Calculated properties

compound, space group, case, method, remark, result
non-crystalline Ga-Zn oxide of metal composition Ga:Zn = 1:2, -, "O atom (bonded to 1 Ga and 2 Zn; to 1 Ga and 3 Zn without the defect; 3.93 Å from the defect) at interstitial H (charge -1; as a hydroxyl; nearest metals Ga at 2.4 Å, Ga at 2.5 Å, Zn at 2.8 Å, Ga at 2.8 Å and Zn at 3.3 Å)", LAK on r²SCAN geometries, "such values missed their lab check; a learned potential made the glass; it may ionize in a larger cell; metals trap two of the electrons, and in HSE06 such forms are almost never as stable as charge +1; includes a lasting rearrangement of the glass", ¹⁷O C_Q 4.17 MHz
lone Hf adatom on stepped Ag(111) at the B step (triangular microfacet), -, -, transition-state theory on RPBE with r²SCAN+rVV10's prefactor, "the same calculation in r2SCAN+rVV10 missed its lab check on barriers; the adatom is metastable, as it's lower once it enters or rearranges the surface; only a scale, as the barrier is under 3 kT", per-path rate constant for adatom hopping on the terrace at 25 °C 3.2e+11 s⁻¹; per-path rate constant for adatom hopping on the terrace at 100 °C 4.3e+11 s⁻¹; per-path rate constant for adatom hopping on the terrace at 250 °C 6e+11 s⁻¹; per-path rate constant for adatom hopping on the terrace at 400 °C 7.3e+11 s⁻¹
niobium subnitride (Nb2N), "P-31m, No. 162", "Sn_Nb center, rich limits set by the pure elements or spontaneous vacancies, ignoring other compounds", PBEsol on r²SCAN geometries, not checked against measurements, dissolution energy of Sn from bulk Sn (Nb-rich) 3.13 eV; dissolution energy of Sn from bulk Sn (N-rich) 1.52 eV
3C-carborundum, -, "Cr_Si center, net spin 1 μB at charge +1 and 2 μB at charge 0", HSE06 hybrid DFT, such values missed their lab check, "energy released on relaxing charge state +1 from the equilibrium geometry of charge state 0 to its own 0.33 eV; Huang–Rhys factor in charge state +1, starting from the geometry of charge state 0 3.8; accepting-mode phonon energy ħΩ for charge state +1, along the +1/0 configuration coordinate 81 meV; energy released on relaxing charge state 0 from the equilibrium geometry of charge state +1 to its own 0.35 eV; Huang–Rhys factor in charge state 0, starting from the geometry of charge state +1 4.0; accepting-mode phonon energy ħΩ for charge state 0, along the +1/0 configuration coordinate 81 meV"
gallium monoarsenide (GaAs), "F-43m, No. 216", "Te on As's site at the Ga core of the perfect 60° dislocation, Burgers vector 1/2⟨110⟩, line along ⟨110⟩, glide plane (111), core structure: glide set, with a 5/7 ring and a single period, one defect per 16.0 Å of line", HSE06 on r²SCAN geometries, "the same calculation in r2SCAN missed its lab check in Si; includes the potential of a charged line, which depends on the cell", "dislocation binding energy for a Fermi level 0.17 eV above the valence band maximum, positive if attractive 0.29 eV; dislocation binding energy for a Fermi level 1.08 eV above the valence band maximum, positive if attractive 0.53 eV"
a-InGaZnO4, -, "O atom (bonded to 2 Ga and 1 Zn; 3.12 Å from the defect) at an O vacancy with one H 2.2 Å away (charge -1; as H on metal; the missing O was bonded to 1 Ga and 2 Zn; the metals nearest to the vacant site are Zn at 1.6 Å, Ga at 1.7 Å, Zn at 1.7 Å, Zn at 2.7 Å and Zn at 3.3 Å)", r2SCAN meta-GGA, "such values missed their lab check; a learned potential made the glass; it may ionize in a larger cell; metals trap two of the electrons, and in HSE06 such forms are almost never as stable as charge +1", ¹⁷O C_Q 4.52 MHz; asymmetry η_Q of the quadrupole coupling tensor 0.55
moly disulfide (MoS2), "P63/mmc, No. 194", "2H polytype, in shear on (0001) along [1-100], other stresses relaxed", r²SCAN+rVV10, -, relative volume change at 1.4% shear strain 0.0 %; relative volume change at 2.4% shear strain 0.1 %; relative volume change at 3% shear strain 0.2 %; relative volume change at 3.5% shear strain 0.3 %; relative volume change at 4.4% shear strain 0.4 %; relative volume change at 5.2% shear strain 0.6 %
amorphous GeSe2, -, "one Kr atom, at one cell's lowest site, centred 3.57 Å from the nearest atom of the undisturbed glass, closest contact Kr to Se 3.72 Å, at rest", r²SCAN+rVV10, a learned potential made the glass, Bader effective charge of krypton -0.02 e; maximum displacement d_max of any glass atom 0.17 angstrom; strain energy of the glass network 0.02 eV
wurtzite zinc monoxide, "P63mc, No. 186", "Sn_Zn-Ag_Zn associate, charge +2, spin 1/2, about C1 symmetry, nucleus: Zn with 4 O at 1.96 to 1.98 Å, 3.44 Å from the atom with the most spin", HSE06 hybrid DFT, the isotropic part lacks core polarization, isotropic part of the zinc-67 hyperfine coupling -6.02 MHz; ⁶⁷Zn dipolar hyperfine coupling T (A∥ = a_iso + 2T) -0.66 MHz
"dissociation of H from adsorbed BH2OC(CH3)(CHC(CH3)(O)), leaving BHOC(CH3)(CHC(CH3)(O))* with H* also adsorbed, at Ir(211)", -, -, harmonic transition-state theory on r²SCAN+rVV10//rev-vdW-DF2, "the same calculation in rev-vdW-DF2 missed its lab check on barriers; the path may not begin at the reactant's pose; no saddle, as the path falls straight to the products", base-10 logarithm of the per-site reverse rate constant in s⁻¹ at 300 °C and unit coverages 5.4; reactive sticking coefficient at 300 °C (log10) 0.0
SiF3-CH=CH2 Si-C bond cleaved by HF2⁻ in water (cluster model of an as-made or plasma-treated low-k film), -, "3 further explicit waters, etchant at 1 mol/L, associative path", ωB97M-V/C-PCM//B3LYP-D4, this method missed its lab check, "ΔG of the reactant complex vs. separated reactants (25 °C) 34.1 kJ/mol; Gibbs free energy of the first intermediate (adduct) relative to the separated reactants at 25 °C -2.7 kJ/mol; G_rel of the second TS (H transfer and Si–F bond formation, 25 °C, zero at the isolated reactants) 24.6 kJ/mol; Gibbs free energy of the second intermediate (adduct) relative to the separated reactants at 25 °C 22.5 kJ/mol; TS3 Gibbs energy relative to the separated reactants at 25 °C (Si-C breaks, H transfers) 83.0 kJ/mol; G(product complex) − G(separated reactants) at 25 °C -129.2 kJ/mol"
interstitial C near the interface of amorphous HfO2 on amorphous InGaZn4O7, -, "4.5 Å into the amorphous InGaZn4O7 from interface 2, bonded to 3 O at charge +4, bonded to 1 Ga + 2 O at charge +2, Fermi level at the VBM of amorphous InGaZn4O7, against graphite", HISS, one site in one model; includes a wider rearrangement of the stack; the defect moves or rebonds away from this site; not converged with the cell's size; not checked against measurements, E_f (q = +3) -7.17 eV